DFT results

| Formula | Space group | Case | experimental value | Theory | Remark | Result |
|---|---|---|---|---|---|---|
| B2 KF | - | - | - | HSE06 | - | lattice constant a 3.226 Å |
| CuIn4 | C2/m | neutral N interstitial, 30-atom cell, In-rich | - | PET-OMAD-S (machine-learned potential) | - | formation energy 1.16 eV |
| ZnCd4S4Te | I-4m2 | selenium dopant on a sulfur site (next to 4 Cd), 1 in 12 | - | HSE06 | - | theoretical widest gap near the Fermi level 1.290 eV; theoretical gap between filled and empty levels 1.290 eV |
| InZn2Ba4 | R-3m | (0001) face, 9.3 Å film | - | HISS | - | work function 2.24 eV |
| Ca3N2 | C2/m | (100) surface, 19.4 Å film | bulk Ca3N2 (α, anti-bixbyite, Ia-3): band gap 1.55 eV | HSE12s | - | theoretical band gap 1.15 eV |
| Ga2Cu4Au5 | C2/m | (0 0 1) face, 9.6 Å film | - | PBEsol | - | work function 4.72 eV |
| ordered Ba0.25Sr0.75S | P4/mmm | (1 1 0) face, 15.2 Å film | - | HSE06 | - | surface energy 0.36 J/m2 |
| AuPd2Cr | P4/mmm | lithium dopant on a gold site, 1 in 8 | - | PBEsol+DMFT | - | largest lasting moment of a d shell in the paramagnet 4.325 μB; largest instantaneous moment of a d shell 4.414 μB |
| Sr2Pt4Ga3Bi | C222 | neutral Bi-on-Ga antisite (5-fold site), 30-atom cell | - | r2SCAN+SOC | - | density of states within about 0.4 eV of the Fermi level 0.423 states/eV per atom |
| Fe2YGeP | I4mm | (1 0 0) face, 7.7 Å film | - | LDA | doubtful | surface energy 2.48 J/m2 |
| BaSr2Fe2PbO9 | P-3m1 | - | - | SevenNet-l3i5 (machine-learned potential) | doubtful: the cell and its end members may not have kept one structure | energy of mixing from Ba3Fe2PbO9 and Sr3Fe2PbO9 in the P-3m1 structure 8.904 meV/atom |
| Al2CuCoRu2 | P4/mmm | (1 1 0) face, 6.1 Å film | - | HSE06 | - | spin polarisation near the Fermi level 26.45 %; largest spin moment on one atom 1.753 μB |
| GaBa5 | P4/mmm | lanthanum dopant on a barium site (site 2 of 3), 1 in 20 | - | PBEsol | - | density of states within about 0.4 eV of the Fermi level 1.385 states/eV per atom |
| Au4Fe | - | (101)-oriented film, about 8 Å thick ({551} on the underlying cubic axes), with Cu for the outermost Au | - | PBEsol | - | mean distance to the nearest neighbour 2.616 Å; height between the outermost atoms 7.087 Å; distance from a replaced site to the nearest atom of the rest of the film 2.487 Å |
| RhTe6Br3 | R-3c | iodine dopant on a bromine site, 1 in 12 | - | TASK | - | theoretical widest gap near the Fermi level 1.680 eV; theoretical gap between filled and empty levels 1.680 eV |
| Pt3HfS8 | C2/m | two-dimensional crystal, 2 layers | - | rVV10 | - | ionization potential 6.11 eV |
| MnCuBaSe3 | Cmcm | (1 1 0) face, 3.8 Å film | - | r2SCAN+SOC | - | electron affinity 4.44 eV |
| Pb2Ca2TeS3 | I4/mmm | - | - | r2SCAN | - | formation energy -1.39 eV/atom |
| 2H delafossite AlCuO2 | - | iron dopant on a copper site, 1 in 8 | - | vdW-DF-cx+U+SOC | - | net spin moment of the cell 2.999 μB; largest spin moment on one atom 3.121 μB; largest orbital moment on one atom, in size 1.749 μB |
| Al2In3PAs4 | Imm2 | tin dopant on an arsenic site (site 4 of 4), 1 in 20 | - | WC | - | theoretical widest gap near the Fermi level 0.261 eV; theoretical gap between filled and empty levels 0.000 eV |
| Ge2Si | P31m | phosphorus dopant on a silicon site, 1 in 12 | - | LDA | - | theoretical gap between filled and empty levels 0.000 eV |
| ordered Mg0.5Zn0.5Te | Pnma | - | - | HSE06 | - | volume 36.5 Å³/atom |
| SnGeSi | P-3m1 | neutral silicon on the tin site, 24-atom cell, from the pure elements | - | WC | doubtful: it includes the strain energy of another functional's geometry | formation energy -0.18 eV |
| thortveitite-type Sc2Ge2O7 | - | - | - | SevenNet-l3i5 (machine-learned potential) | - | formation energy -2.54 eV/atom |